Calculated properties

With r²SCAN on HSE06 geometries, we obtain for Ge on Hf's site in HfZrO4 (Pc) (polar orthorhombic phase, Hf and Zr in alternate (001) planes, charge -1, spin 1/2, about C1 symmetry, nucleus: Ge with 3 O at 1.85 to 1.93 Å, part of the defect and with the most spin) (remark: this charge is never the stable one) a net unpaired spin inside the atomic Voronoi polyhedron of 0.461 electrons. With rev-vdW-DF2, we obtain for the splitting of adsorbed CH₂CHCH into adsorbed CHCHCH and one hydrogen adatom on the silicon-terminated (101̄1) plane of hexagonal MoSi₂ a C–H distance in the transition state, breaking bond of 1.61 angstrom, an abs(ν_imag) at the TS, rigid slab of 603 1/cm, a transition-state net Bader charge of the adsorbate of -1.89 e and a ΔZPE‡ (forward) of -0.14 eV. Calculations on an O atom (neighbours Ga at 1.87 Å (which has 4 O), Ga at 1.88 Å (4 O), In at 2.13 Å (4 O)) in amorphous InGaZnO₄ quenched at 270 K/ps (pristine, quenched model 1, 1 eV broadening, energies calibrated against the measured ZnO peak) with r²SCAN with a full core hole (remark: such values missed their lab check; a learned potential made the glass) yield a photon energy at which the O K-edge absorption cross section first reaches 0.25 Mb of 532.59 eV, an O K-edge XAS centroid (528–548 eV) of 538.27 eV and an O K-edge NEXAFS peak energy (sole peak) of 536.4 eV. Calculations on the Cl_O defect in a-In-Ga-Zn-O with a cation ratio of In:Ga:Zn = 3:2:1 (O site originally coordinated by Zn (2.01 Å) and two In (2.04 and 2.10 Å)) with HSE06 (remark: a learned potential made the glass; not checked against measurements; one site in one model) yield an energy change on filling the oxygen vacancy from ½Cl₂ (charge 0 before and +1 after, Fermi level at the conduction band edge, negative if favourable) of -1.62 eV and an energy change on filling the oxygen vacancy from ½Cl₂ (charge +2 before and +1 after, Fermi level at the conduction band edge, negative if favourable) of -1.52 eV. Calculations on a metal with a share of the trapped electrons at an O vacancy (charge 0) in amorphous indium zinc oxide with an atomic In:Zn ratio of 1:5 with LAK on r²SCAN geometries (remark: such values missed their lab check; a learned potential made the glass; some sites may ionize in a larger cell) yield an average absolute value of e²qQ/h (C_Q) for ⁶⁷Zn at 9 such sites occupied by zinc of 17.8 MHz, a ⁶⁷Zn C_Q magnitude (min of 9 Zn sites) of 9.7 MHz, a maximum magnitude of the ⁶⁷Zn quadrupolar coupling constant C_Q over 9 sites where that atom is Zn of 42.2 MHz and a 1σ spread in the magnitude of C_Q(⁶⁷Zn) across 9 Zn sites of 9.7 MHz. With rev-vdW-DF2, we obtain for Pd(111) with adsorbed H₂O and no other surface species or termination layer (molecular adsorption, coverage 0.95 nm⁻²) a shortest bond length between an O atom of the adsorbate and an Pd atom of the surface of 2.36 angstrom. Calculations on an ordered monolayer of the phosphonic acid C11H25O3P (R-PO(OH)2 → RPO3H* + ½ H2, R = undecyl) on clean Cu(100) single-crystal surface (2-molecule cell, 5.26 molecules/nm²) with rev-vdW-DF2 (remark: a proton has passed between the heads, so the equation gives their average form) yield a number of tail bonds in the gauche conformation of 0 per cell, an average number of molecule–surface bonds of 2.5 per molecule and a mean bonding distance between oxygen in the molecule and copper in the surface of 2.03 angstrom. Calculations on the reaction Na-O + H2O → Na-OH + H-O of one molecule with one Na-O bond in amorphous Na2Si2O5 (at one 2.23 Å bond picked as typical, with the attacked Na bonded to 5 O, and the leaving O to 1 Si and 3 Na at angles of 97°, 97° and 134° to the bond) with r²SCAN+rVV10 (remark: this method missed its lab check on reaction energies; a learned potential made the glass; other bonds change too; the search is unsure in glasses with a metal; the attacked bond doesn't fully break) yield a free energy change of the reaction at 25 °C with every gaseous species at 1 bar of 0.87 eV, a free energy change of the reaction at 400 °C with every gaseous species at 1 bar of 1.45 eV and a free energy change of the reaction at 900 °C with every gaseous species at 1 bar of 2.16 eV. With ωB97M-V//PBE0-D3(BJ), we obtain for the gas-phase reaction OsCp2 + NH3 → OsCp(NH2) + CpH (remark: not checked against measurements; the saddle lies below the separated products; the barrier from the reactants' complex may be much higher) a one-step enthalpic barrier at 298 K, measured from the isolated reactants of 230.0 kJ/mol, a Δ‡G (one step, 298 K, 1 bar, from separated reactants) of 269 kJ/mol, a Δ‡G (one step, 500 K, 1 bar, from separated reactants) of 296 kJ/mol and a Δ‡G (one step, 700 K, 1 bar, from separated reactants) of 323 kJ/mol. Calculations on the reaction Pt(CH3)* → Pt* + CH3* on Si-terminated PtSi(011) (axes b < a < c) with harmonic transition-state theory on r²SCAN+rVV10//rev-vdW-DF2 (remark: the same calculation in rev-vdW-DF2 missed its lab check on barriers; the barrier may be too low, as DFT didn't follow the whole path; an earlier saddle may be higher) yield a log10 of the forward rate constant in s⁻¹ at 200 °C of 8.4, a log10 of the forward rate constant in s⁻¹ at 300 °C of 9.0, a log10 of the forward rate constant in s⁻¹ at 400 °C of 9.4 and a log10 of the reverse rate constant in s⁻¹ at 300 °C, per site at unit coverages of 4.4. Calculations on a W atom (in F3W; bonded to 3 F, and to 2 Ru of the surface) of the adsorbed product of the step WF4* → WF3* + F* (earlier: WF6 dissociates at its bond to F, then the fragment gives F to the face) on uncovered (0001) face of ruthenium (areal coverage of 0.99 per square nanometer) with r²SCAN on r²SCAN+rVV10 geometries (remark: the product may have lower forms) yield a Bader charge on W in the ground state of 1.84 e, a net Bader charge of the core-ionized tungsten atom, core-hole charge included of 1.42 e and a change in adsorbate Bader electron population from the ground state to the core-hole state (overestimates electron transfer) of 1.31. Calculations on the Si–Ba pair (neutral atoms, isolated) (lowest potential curve found, separated-atom asymptote set to zero) with scalar-relativistic CCSD(T) (remark: not checked against measurements) yield an interatomic potential at 1.2 Å of 75.82 eV, an interatomic potential at 1.3 Å of 52.11 eV, an interatomic potential at 1.4 Å of 35.33 eV, an interatomic potential at 1.5 Å of 23.68 eV, an interatomic potential at 1.6 Å of 15.69 eV and an interatomic potential at 1.8 Å of 6.566 eV.